Computed values

compound & symmetry & system & functional & remark & result \\
\hline
perovskite SrTiO3 with 1 La for Sr and 1 Na for Sr in 4 formula units & - & lowest arrangement found, stress-free, space group P1 & GGA-PBEsol & not checked against measurements & computed electronic band gap 2.2 eV \\
rutile TiO2 & - & Sr replacing Ti & HSE & - & emission FWHM at 300 K for electron capture in charge state -1 0.76 eV \\
an isolated pair of neutral Ca and Rb atoms & - & lowest electronic state found, relative to the separate atoms & scalar-relativistic LDA & not checked against measurements & pair interaction energy at an interatomic distance of 2 Å 5.109 eV; pair interaction energy at an interatomic distance of 2.2 Å 3.015 eV; pair interaction energy at an interatomic distance of 2.4 Å 1.910 eV; pair interaction energy at an interatomic distance of 2.6 Å 1.272 eV; pair interaction energy at an interatomic distance of 2.8 Å 0.860 eV; pair interaction energy at an interatomic distance of 3 Å 0.578 eV \\
Si-precovered (15.4 adatoms/nm²) mixed Co/Si termination of CoSi(100) with one O adatom added & - & surface cell area 1.17 nm² & r²SCAN+rVV10//rev-vdW-DF2 & the same calculation in rev-vdW-DF2 missed its lab check on clean surfaces; the slab's lower magnetic state isn't used & ΔE_f [H2O(g)/H2(g) reference] -1.51 eV; ΔΔE_ads vs. clean surface (positive = weaker binding) -1.06 eV \\
HfF4 adsorbed on Si(100)-(2×1), with one OH and one H on each dimer, and every OH on the same side of the row & - & coverage 0.85 per nm², intact & r²SCAN+rVV10 & - & surface preparation energy (distortion to the adsorption geometry) 0.30 eV; distortion energy of the adsorbate, E_dist,ads 0.61 eV; interaction term of the adsorption energy, with adsorbate and surface in their deformed geometries -2.47 eV; ΔE_c,nl on adsorption (nonlocal dispersion term) -0.29 eV; adsorption ΔZPE 0.02 eV; highest harmonic wavenumber of the adsorbate 661 cm-1 \\
amorphous Al2O3 with 7.2 OH per 100 Å² of surface & - & reaction OH* + Si(nBu)(OH)3 → C4H11O3Si* + H2O (Si(nBu)(OH)3 = butyltrihydroxysilane), 1.11 nm² supercell & r²SCAN+rVV10 & one patch of a glass that a learned potential made; the slab has a lower form & newly formed Al-O bond length in the product 1.84 Å \\
the gas-phase reaction SbH2(OEt) → SbH2(OH) + C2H4 & - & - & PBE0-D3(BJ) & - & size of the imaginary frequency along the reaction coordinate at the transition state 1538 cm-1; R_TS(C-H) for bond breaking 1.538 Å; R_TS(O-C) for bond breaking 1.716 Å; r‡(O···H), forming 1.148 Å \\
a-InGaZnO4 functionalized with OH at 6.9 groups/nm² & - & C atom (in C8H25N4Zr; bonded to 3 H and N; one of 8 alike) of reacted Zr(NMe2)4 (turned into C8H25N4Zr (with H from the slab, on Ga and O)), surface concentration Γ = 0.86 nm⁻² & r²SCAN ΔSCF on r²SCAN+rVV10 geometries & not checked against measurements; one small patch, and a learned potential made the glass; the surface is metastable, as it has a lower form; other products may be lower & ΔE_b(C 1s) vs. gas-phase Zr[N(CH3)2]4 (C bonded to 3 H and N) -0.59 eV; initial-state C 1s binding-energy shift vs. C bound to 3 H and N in Zr(NMe2)4(g) 0.40 eV; final-state (screening) part of the C 1s shift (relative to C bonded to 3 H and N in gaseous Zr(NMe2)4) -0.99 eV \\
Ru2Si & Pnma & Si vacancy & RPBE + dilute-defect thermodynamics & the same calculation in r2SCAN missed its lab check on diffusion in compounds & apparent defect formation energy at 300 °C, stoichiometric composition 2.60 eV; effective defect formation energy E_f,eff from the local Arrhenius slope of concentration at 300 °C, off-stoichiometric with 0.2 at.% excess Ru 1.93 eV; effective defect formation energy E_f,eff from the local Arrhenius slope of concentration at 300 °C, off-stoichiometric with 0.2 at.% excess Si 3.27 eV \\
Ru(0001)-p(2×2)-O (θ = 1/4, hcp sites) & - & surface O atom (bonded to 3 Ru, and to Ru of the adsorbate; 0.2 Å above the adsorbate-free surface's top heavy atom) beside the adsorbed product of the step RuCp2 → Ru(C5H5)* + C5H5*, surface concentration Γ = 0.99 nm⁻² & r²SCAN on r²SCAN+rVV10 geometries & the product may have lower forms & ground-state partial charge on O from Bader analysis -0.90 e; Bader charge on core-ionised O, counting the hole's positive charge -0.67 e \\
tetragonal (P42/nmc) HfO2 with Nb on 6.25% of the cation sites and N on 3.12% of the anion sites & - & stress-free, one quasi-random Hf30Nb2O62N2 cell & HSE & not checked against measurements; the tetragonal cell is distorted, and is tetragonal only on average & shortest pseudocubic lattice parameter 5.067 Å; intermediate pseudocubic lattice parameter 5.089 Å; largest of the three pseudocubic cell lengths 5.231 Å \\
gaseous Ge(allyl)Cl3 & - & name: (allyl)trichlorogermane & ωB97M-V//ωB97X-D3(BJ) & - & Cl(3p) character of the attached electron's orbital at the anion's equilibrium geometry 40 %; Ge(4s) character of the attached electron's orbital at the anion's equilibrium geometry 25 %; Ge(4p) character of the attached electron's orbital at the anion's equilibrium geometry 22 %; C(2p) character of the attached electron's orbital at the anion's equilibrium geometry 7 %; RMS radius of the excess-electron orbital in the relaxed anion 2.2 Å \\
cubic rocksalt (B1) AlN with 50% gallium substitution on the cation sublattice & - & zero stress, one Al24Ga24N48 special quasirandom structure (SQS) & r²SCAN+rVV10 & - & volume/cation 17.57 Å^3 \\
gas-phase dissociative electron attachment e⁻ + Nb(NtBu)H → NbH + NtBu⁻ & - & - & CCSD(T)//ωB97X-D3(BJ) & not checked against measurements; some of this molecule's thresholds have a large triples correction & minimum energy thermochemically required for the reaction at 0 K 5.37 eV \\
LaPd & Cmcm & - & LAK & not checked against measurements & ballistic-limit conductance per cross-sectional area, current crossing the (001) plane 0.713 ×10¹⁵ S/m²; ballistic-limit conductance per cross-sectional area, current crossing the (100) plane 0.543 ×10¹⁵ S/m²; ballistic-limit conductance per cross-sectional area, current crossing the (010) plane 0.488 ×10¹⁵ S/m²; ballistic-limit conductance per cross-sectional area, current crossing the (110) plane 0.556 ×10¹⁵ S/m²; ballistic-limit conductance per cross-sectional area, current crossing the (101) plane 0.669 ×10¹⁵ S/m²; ballistic-limit conductance per cross-sectional area, current crossing the (011) plane 0.678 ×10¹⁵ S/m² \\
the gas-phase dissociative ionization e⁻ + ScEtCl2 → ScEtCl⁺ (rearranged) + Cl + 2 e⁻ & - & - & PBE0-D3(BJ)//ωB97X-D3(BJ) & not checked against measurements & minimum energy thermochemically required for the reaction at 0 K 11.45 eV \\